compound  case  functional  remark  H binding energy, positive when bound, referenced to 2 separate H_i 6.0 Å into a-InGaZnO4, EF at mid-gap of a-InGaZnO4 [eV]  interstitial-H binding energy (positive if bound) relative to 2 separate H_i 6.0 Å into amorphous InGaZnO4, Fermi energy at the a-InGaZnO4 CBM [eV]
Ga vacancy containing 2 extra H near the interface of an amorphous SiO2 film on amorphous InGaZnO4  2.6 angstroms inside the InGaZnO4 (amorphous) from interface 1  r²SCAN  one site in one model; includes a wider rearrangement of the stack; not checked against measurements  1.96  1.96